First-principles data

We ran r2SCAN+rVV10 on AgBr5K2Pb (Cmc2_1) and found that its average Bader charge of K is 0.85 e, its average Bader charge of Ag is 0.45 e, its average Bader charge of Pb is 1.19 e and its average Bader charge of Br is -0.67 e.